First-principles data

Within DFT-HSE06, monoclinic (P21/c) Hf0.5Zr0.5O2 with Sc on 6.25% of the cation sites and H on 3.12% of the anion sites (stress-free, one quasi-random Hf15Zr15Sc2O62H2 cell) (remark: not checked against measurements) is found to have a shortest edge of the pseudocubic cell of 5.140 Å, a middle edge of the pseudocubic cell of 5.174 Å and a longest edge of the pseudocubic cell of 5.306 Å. ZnSe [F-43m] (in shear on (111) along [1-10], other stresses relaxed) was studied in DFT-PBEsol, where its true shear stress (at 21% shear strain) equals 3.72 GPa, its true shear stress (at 24.5% shear strain) equals 4.05 GPa, its true shear stress (at 28% shear strain) equals 4.31 GPa, its true shear stress (at 31.5% shear strain) equals 4.51 GPa, its true shear stress (at 35% shear strain) equals 4.63 GPa and its true shear stress (at 38.5% shear strain) equals 4.65 GPa.